| Compound | Symmetry | Theory | Result |
|---|---|---|---|
| CrITe | Pmmn | r²SCAN+rVV10 | mean Cr Bader volume 12.1 Å3; mean Te Bader volume 34.6 Å3; mean I Bader volume 43.6 Å3 |
| sodium thallium calcium iodide Na3Tl3CaI8 | R-3m | r²SCAN+rVV10 | mean Na Bader volume 10.2 Å3; mean Tl Bader volume 33.6 Å3; mean Ca Bader volume 14.8 Å3; mean I Bader volume 53.3 Å3 |
| yttrium oxide Y4O | Pm-3m | r²SCAN | mean Y Bader volume 27.6 Å3; mean O Bader volume 14.6 Å3 |
| Sc6PdAu5 intermetallic | Cmmm | r²SCAN | mean Sc Bader volume 11.0 Å3; mean Pd Bader volume 24.7 Å3; mean Au Bader volume 27.9 Å3 |
| BaO4 | P21/c | r²SCAN | mean Ba Bader volume 23.4 Å3; mean O Bader volume 14.7 Å3 |
| magnesium gold antimonide MgAu6Sb | P4/mmm | r²SCAN | mean Mg Bader volume 5.5 Å3; mean Au Bader volume 20.4 Å3; mean Sb Bader volume 20.1 Å3 |
| C13H19Cl2NO | P-1 | r²SCAN+rVV10 | mean C Bader volume 9.5 Å3; mean H Bader volume 6.1 Å3; mean O Bader volume 18.2 Å3; mean N Bader volume 9.5 Å3; mean Cl Bader volume 31.5 Å3 |
| Mg14HfSn intermetallic | Amm2 | r²SCAN | mean Mg Bader volume 17.1 Å3; mean Hf Bader volume 63.0 Å3; mean Sn Bader volume 46.3 Å3 |
| scandium ruthenium zinc boride Sc2Ru5ZnB2 | P4/mbm | r²SCAN | mean Sc Bader volume 9.7 Å3; mean Ru Bader volume 16.8 Å3; mean Zn Bader volume 11.8 Å3; mean B Bader volume 7.7 Å3 |
| AsAuSe4Tl2 | C2 | r²SCAN+rVV10 | mean Tl Bader volume 31.3 Å3; mean Au Bader volume 25.0 Å3; mean As Bader volume 18.2 Å3; mean Se Bader volume 30.6 Å3 |
| AsBBaF10 | Pnma | r²SCAN | mean Ba Bader volume 23.9 Å3; mean B Bader volume 1.0 Å3; mean As Bader volume 5.0 Å3; mean F Bader volume 15.9 Å3 |
| O7P2Sn2 | P-1 | r²SCAN+rVV10 | mean Sn Bader volume 25.5 Å3; mean P Bader volume 2.8 Å3; mean O Bader volume 16.0 Å3 |
| tantalum vanadium nitride TaV2N | C2/m | r²SCAN | mean Ta Bader volume 16.6 Å3; mean V Bader volume 11.5 Å3; mean N Bader volume 9.7 Å3 |
| α-INZr | Pmmn | r²SCAN+rVV10 | mean Zr Bader volume 12.1 Å3; mean N Bader volume 15.4 Å3; mean I Bader volume 45.2 Å3 |
| Mg6InGa2 intermetallic | Immm | r²SCAN | mean Mg Bader volume 9.5 Å3; mean In Bader volume 54.2 Å3; mean Ga Bader volume 40.7 Å3 |
| Gd4O7S3Si2 | I41/amd | r²SCAN | mean Gd Bader volume 15.0 Å3; mean Si Bader volume 2.8 Å3; mean O Bader volume 13.4 Å3; mean S Bader volume 26.8 Å3 |
| V5Si2P | I4/mcm | r²SCAN | mean V Bader volume 10.7 Å3; mean Si Bader volume 15.4 Å3; mean P Bader volume 18.0 Å3 |
| cobalt gallium germanide Co3Ga2Ge2 | Immm | r²SCAN | mean Co Bader volume 11.8 Å3; mean Ga Bader volume 12.8 Å3; mean Ge Bader volume 14.9 Å3 |
| rubidium calcium lead fluoride Rb3CaPb2F9 | P-3m1 | r²SCAN | mean Rb Bader volume 29.3 Å3; mean Ca Bader volume 11.3 Å3; mean Pb Bader volume 20.8 Å3; mean F Bader volume 18.5 Å3 |
| CCo2SiYb2 | Immm | r²SCAN | mean Yb Bader volume 16.1 Å3; mean Co Bader volume 16.2 Å3; mean Si Bader volume 19.8 Å3; mean C Bader volume 13.0 Å3 |
| Ca3EuZr4O12 | Pm | r²SCAN | mean Ca Bader volume 11.9 Å3; mean Eu Bader volume 16.8 Å3; mean Zr Bader volume 10.0 Å3; mean O Bader volume 14.1 Å3 |
| Ag2Zn3 intermetallic | R-3m | r²SCAN | mean Ag Bader volume 17.1 Å3; mean Zn Bader volume 14.4 Å3 |
| Zr3FeIr2 intermetallic | Cmmm | r²SCAN | mean Zr Bader volume 13.3 Å3; mean Fe Bader volume 17.3 Å3; mean Ir Bader volume 23.7 Å3 |
| Br8Fe7O18Sb10 | P-1 | r²SCAN+U+rVV10 | mean Fe Bader volume 10.8 Å3; mean Sb Bader volume 21.5 Å3; mean O Bader volume 13.8 Å3; mean Br Bader volume 33.4 Å3 |